Formula  Space group  System  Theory  Remark  Result
reduced-density amorphous SiO2  -  reaction Si-O + HF → Si-F + H-O of one molecule with one Si-O bond, IS, molecule beside a single 1.61 Å bond chosen for low E_TS, 4 O around the attacked Si and 2 Si around the leaving O, whose other bond lies at 125° to this one  r²SCAN+rVV10  the glass is a bond-switching model  distance of the departing oxygen atom from the attacked silicon atom 1.63 Å; distance from the molecule-derived F to the attacked Si site 3.36 Å; F–H distance (F from the molecule, H the transferred atom) 0.94 Å; O···H distance (leaving atom to transferred atom) 1.75 Å
4H-SiC(0001):H surface  -  neutral As atom on Si's site, calculated in a cell of 0.98 square nanometers  r²SCAN+rVV10  -  change in the cell's outward dipole (with As in the top atomic layer, without that site's H, from the slab with As in the fifth atomic layer) -0.06 e Å
interstitial H in amorphous In-Ga-Zn oxide (In:Ga:Zn = 4:1:1)  -  174-atom sample no. 5  HISS + transition-state theory with r²SCAN prefactors  a learned potential made the glass; the activation energy is too high, to judge by measurements  diffusion activation energy of the defect (charge state +1, 100–400 °C) 1.33 eV; base-10 logarithm of the diffusivity prefactor D_0 in cm²/s in the +1 charge state, 100–400 °C -2.8
amorphous Si2N2O with 1.7 NH2, 3.4 OH and 3.4 NH per nm²  -  reaction O-H* + SnCl4 → O-SnCl3* + HCl, 1.18 nm² cell, gas at 10 Pa  transition-state theory on HSE06-D3(BJ)//r²SCAN+rVV10  r2SCAN+rVV10 missed its lab check on sticking probabilities; its edge-sharing tetrahedra may be unusually reactive; one patch of a glass that a learned potential made; the slab has a lower form; with estimated vibrations  base-10 logarithm of the per-site net rate in s⁻¹ at 150 °C, assuming no competing reactions 2.4; base-10 logarithm of the per-site net rate in s⁻¹ at 250 °C, assuming no competing reactions 2.1; base-10 logarithm of the per-site net rate in s⁻¹ at 350 °C, assuming no competing reactions 1.4; base-10 logarithm of the per-site net rate in s⁻¹ at 450 °C, assuming no competing reactions 1.0
F_O point defect in R3c LiNbO3, located at the 180° domain wall with wall plane (11-20)  -  wall of Y type, charge +1, defect at (0.875, 0.25, 0.625) in the non-polar parent phase's rhombohedral cell, coverage of one defect per 82 Å² of wall  PBEsol on r²SCAN+rVV10 geometries  not checked against measurements  activation energy for motion of an equal area of pristine domain wall 0.172 eV
Rh(CH3)Cl2* → RhCl2* + CH3* on Al/Rh-terminated RhAl(110)  -  -  rev-vdW-DF2  this method missed its lab check  forward barrier E_a,fwd, referenced to the adsorbed reactant 0.67 eV
O vacancy binding two H atoms in amorphous In-Ga-Zn-O (In:Ga:Zn = 2:3:1)  -  avg. over sites  HSE06 (relaxed in HSE06)  a learned potential made the glass; not checked against measurements; the RPA puts such levels lower in energy  charge-state transition level (2+/0) under the CBM -0.46 eV; depth of the ε(+2/0) transition level below the CBM, after any downhill hop at each charge -0.43 eV
breaking of the Si-O bond by H2O attack on Si(CH3)3-OSiH3 (a molecular model of low-k organosilicate) in aqueous media  -  microsolvated by 3 additional waters, in pure water, direct adduct-free channel  r²SCAN-D4/SMD//B3LYP-D4  this method missed its lab check  Δ‡G at 25 °C (greatest increase from the reactants or any preceding local minimum) 139.8 kJ/mol; lg(k/s⁻¹) per bond from Eyring theory in pure H2O at 25 °C -11.7
Cu2 In1 Lu2  P4/mbm  geometry optimized at the r²SCAN level  HSE06 + Boltzmann transport with a constant relaxation time  the same calculation in r2SCAN missed its lab check on Hall coefficients for a constant mean free path; so anisotropic that a polycrystal's value can lie far from the mean  weak-field ordinary Hall coefficient at 295 K with the magnetic field along the a axis 2.28 ×10⁻¹⁰ m³/C; weak-field ordinary Hall constant at 295 K for a c-axis field (positive if hole-like) 1.13 ×10⁻¹⁰ m³/C; directionally averaged low-field Hall coefficient R_0 at T = 295 K 1.90 ×10⁻¹⁰ m³/C
InGaZnO4  P2/m  vacancy of In next to interstitial H, Ga and Zn ordered in rows, charge -2, on the In site with 6 O at 2.15 to 2.21 Å, atom: In with 6 O at 2.06 to 2.32 Å, 3.2 Å from the defect  PBEsol ΔSCF on r²SCAN geometries  such values missed their lab check, which had only other elements  ΔE_B(In 3d) relative to the same site in the perfect lattice -0.91 eV; In 3d binding energy minus its site-averaged value in the defect-free lattice -0.93 eV
loss of one H atom from adsorbed CH3C(CH)C(CH)CH3 to the Ru(10-11) surface, leaving CH3C(C)C(CH)CH3* and H*  -  -  optB88-vdW//rev-vdW-DF2  the same calculation in rev-vdW-DF2 missed its lab check  forward barrier E_a,fwd, referenced to the adsorbed reactant 0.32 eV
aqueous Ge-Si scission with HF as the etching species (Ge(GeH3)(SiH3)(OH)-SiH3 cluster for SiGe)  -  reactants plus 3 explicit H2O, etchant conc. 1 M, direct non-adduct route  ωB97M-V/SMD//B3LYP-D4  this method missed its lab check  E_el(reactant complex) − E_el(separated reactants) -36.7 kJ/mol; electronic energy of the transition state relative to the separated reactants (Ge-F forms, Ge-Si breaks and 2 H transfers) 108.7 kJ/mol; electronic energy ΔE of the product complex referenced to the free reactants -59.2 kJ/mol
clean Si(001)-2×1  -  band of the antisymmetric Si-H stretch of SiH3 bonded to Sn (one mode per cell) at the reacting site after the step SiH4(g) → SiH3* + H* (at the two atoms of one dimer (bare Si and bare Sn)), 2.4 nm² cell  DFT-PBEsol  the product may have lower forms  d_avg of the bonds involved in the stretching mode 1.497 Å
cleavage of hydrogen from surface-bound SiH3I, with SiH2I and H both staying adsorbed, on Mo3Si(110) terminated by silicon  -  -  rev-vdW-DF2  it probably has a faster way to split  d(Si–H) at the transition state for the bond being cleaved 2.28 Å; TS imaginary mode frequency with a frozen slab (absolute value) 493 cm^-1; net Bader charge of the adsorbate at the transition state -0.54 e; zero-point energy correction to the forward activation energy -0.06 eV
reaction TiCpCl3* → Ti(cyclo[CCHCHCHCH])Cl3* + H* on Al-terminated γ-TiAl(110)  -  -  rev-vdW-DF2  this method missed its lab check  forward barrier E_a,fwd, referenced to the adsorbed reactant 1.04 eV; transition-state energy relative to the gas-phase reactant 0.12 eV
amorphous In-Ga oxide (In:Ga = 3:1)  -  In atom (bonded to 5 O; 2.72 Å from the defect) at interstitial H (charge -1; as a hydroxyl; nearest metals In at 2.5 Å, In at 2.7 Å, In at 2.7 Å, In at 2.7 Å and In at 2.8 Å)  LAK on r²SCAN geometries  such values missed their lab check, which had only other elements; a learned potential made the glass; it may ionize in a larger cell; metals trap two of the electrons, and in HSE06 such forms are almost never as stable as charge +1  ¹¹⁵In quadrupolar coupling constant C_Q 275 MHz
HBr-adsorbed Ge(100) (θ = 6.3 HBr/nm², clean starting surface: p(2×2), buckled dimers)  -  simulation cell with a 1.28 nm² cross-section parallel to the surface  r²SCAN+rVV10  a rebuilt layer, which a real surface needn't reach; from a provisional projection  arithmetic mean of the H-Ge ICOHP over added H atoms bonded to 1 Ge -6.12 eV; mean hydrogen–germanium bond order (ICOBI) for added hydrogen bound to 1 Ge 0.91
the reaction CHCHCCHCHC* → CHCCHCHC* + CH* on Ni(111)  -  -  rev-vdW-DF2  this method missed its lab check; the barrier may be too low, as DFT didn't follow the whole path  forward barrier E_a,fwd, referenced to the adsorbed reactant 0.81 eV
interstitial-type H defect near the boundary of non-crystalline Al2O3 on non-crystalline SiO2  -  site in a-Al2O3 at 4.9 Å from interface no. 2, bound to 1 O in the +1 state and to 2 Al in the -1 state, Fermi energy at the a-Al2O3 valence band edge, vs. H2 molecules  DFT-r2SCAN  one site in one model; not checked against measurements  formation energy (q = +1) -2.24 eV
adsorption system of SiHCl3 on hydroxylated ZrO2(-111) (monoclinic phase), 4.5 bridging OH nm^-2  -  intact molecule, surface coverage 0.75 nm^-2  RPBE-D3//r²SCAN+rVV10  not checked against measurements; at best metastable, as a reacted form is lower in r2SCAN+rVV10; a bond of the surface opens  ΔE_ads (negative means binding) -1.57 eV
rutile (TiO2)  -  H–H complex (H(i)–H(i)), charge +2, atom: O with 1 H at 0.98 Å and 3 Ti at 2.09 to 2.18 Å, 1.0 Å from the defect  HSE06 ΔSCF on r²SCAN geometries  such values missed their lab check  O 1s core-level shift relative to the perfect crystal 1.80 eV
a-HfO2 with a surface OH coverage of 6.7 per nm²  -  HfI4 adsorbed on a full inhibitor layer of trimethoxy(propyl)silane (bound by Si(nPr)(OMe)3 + H* → SiC5H13O2* + CH4O; 2.5 per nm²), cell footprint 1.19 nm²  ωB97M-V//r²SCAN+rVV10  not checked against measurements; one patch of a glass that a learned potential made  adsorption energy for molecular (undissociated) adsorption, negative if favourable -0.66 eV
bare Ir(111)  -  C atom (in C3H9Si; bonded to 3 H and Si; one of 3 alike) of reacted SiHMe3 (split into C3H9Si (on Ir) and H (on Ir)), coverage 0.98 per nm²  RPBE ΔSCF on r²SCAN+rVV10 geometries  its lab check passed, but had no case like this; other products may be lower  C 1s binding energy (referenced to the Fermi level, calibrated to one measured line) 283.04 eV
Ta  Im-3m  Ta vacancy at the 1/2⟨111⟩ 71° mixed dislocation, Burgers vector 1/2⟨111⟩, line along ⟨111⟩, glide plane (110), one defect per 8.5 Å of line  RPBE on PBEsol geometries  the same calculation in r2SCAN missed its lab check  E_b to the dislocation, positive if attractive 1.85 eV
ZrCl4 adsorbed on fluorinated rutile SnO2(110), with 4.7 terminal F and 4.7 bridging F per nm²  -  coverage 0.78 per nm², intact  r²SCAN+rVV10  partly dissociated, with a bond stretched by over 18%; a bond of the surface opens  Bader charge on the adsorbate (net, positive for electron loss) 0.21 e; ΔE_vac on adsorption 0.11 eV
AlCl adsorbed on Al-terminated θ-CuAl2(001)  -  -  rev-vdW-DF2  -  d(Al_ads–Cu_surf), shortest 2.62 Å; minimum Al(ads)-Al(surf) bond distance 2.69 Å; d(Cl_ads–Al_surf), shortest 2.38 Å; Al-Cl bond length of the adsorbed species 2.41 Å
zinc-blende GeSi  -  Zn-for-Si substitution (Zn(Si)), ordered model, q = -2, n_def = 1×10²⁰ cm⁻³, without phonon-carrier scattering  r²SCAN + T-matrix and Boltzmann transport  this method missed its lab check on dopants that give free carriers; the real, disordered material conducts heat much less well  κ_L at 200 K 83.8 W/(m·K); κ_L at 400 K 47.2 W/(m·K); κ_L at 600 K 34.6 W/(m·K)
bare Rh(111)  -  C atom (in CO; bonded to O, and to 3 Rh of the surface) of the adsorbed product of the step CoCp(CO)2 → Co(C5H5)(CO)* + CO*, coverage 1.01 per nm²  RPBE ΔSCF on r²SCAN+rVV10 geometries  not checked against measurements; the product may have lower forms  C 1s binding energy plus the adsorbate-free surface's work function, minus the 1s binding energy of C bonded to O and Co in gas-phase CoCp(CO)2 -2.34 eV
HCHO/RuSi(110) (CsCl-type, Ru/Si-terminated)  -  -  rev-vdW-DF2  -  change in zero-point vibrational energy (ZPVE) upon adsorption 0.09 eV; Bader charge on the adsorbate (net) -0.97 e; ΔWF on adsorption, 0.97 nm² per adsorbate 0.10 eV; ω_max of the adsorbate (harmonic) 3011 cm^-1
Al(C2H5)3* + ScCl3* → Al(C2H5)3Cl* + ScCl2* on Al3Sc(111) (Al/Sc termination)  -  -  r²SCAN+rVV10//rev-vdW-DF2  the same calculation in rev-vdW-DF2 missed its lab check; the saddle is only one stage's, and another may be higher; DFT didn't follow the whole path  E_a relative to separately adsorbed reactants 1.42 eV
He + Hf system (two neutral atoms in free space)  -  lowest-energy state found, classical scattering from the repulsive branch, as a function of c.m. collision energy  scalar-relativistic ωB97M-V  not checked against measurements  momentum-transport cross section for collisions at 100 eV 1.73 Å²; momentum-transport cross section for collisions at 300 eV 0.889 Å²; momentum-transport cross section for collisions at 1000 eV 0.381 Å²; momentum-transport cross section for collisions at 3000 eV 0.154 Å²
gaseous Ta(NtBu)(NMe2)  -  name: (tert-butylimido)(dimethylamido)tantalum  ωB97X-D3(BJ)  -  shortest centre–ligand Ta–N bond distance 1.743 Å; center-to-ligand d_max(Ta–N) 1.943 Å; bond angle ∠(N–Ta–N) 108 deg